Simulation summary

Calculations on O on the P site in zincblende boron monophosphide with hybrid DFT (HSE06) yield a shortest O–B bond length, q = +1 of 1.67 angstrom, a distance of the O atom from the lattice site, charge +1 of 0.33 angstrom, a shortest O–B bond length, q = 0 of 1.66 angstrom, a distance of the O atom from the lattice site, charge 0 of 0.40 angstrom, a shortest O–B bond length, q = -1 of 1.49 angstrom and a distance of the O atom from the lattice site, charge -1 of 0.52 angstrom.
Calculations on O on the As site in cubic boron monoarsenide with DD-RSH-CAM yield a shortest O–B bond length, q = +1 of 1.47 angstrom, a distance of the O atom from the lattice site, charge +1 of 0.56 angstrom, a shortest O–B bond length, q = 0 of 1.44 angstrom, a distance of the O atom from the lattice site, charge 0 of 0.63 angstrom, a shortest O–B bond length, q = -1 of 1.41 angstrom and a distance of the O atom from the lattice site, charge -1 of 0.76 angstrom.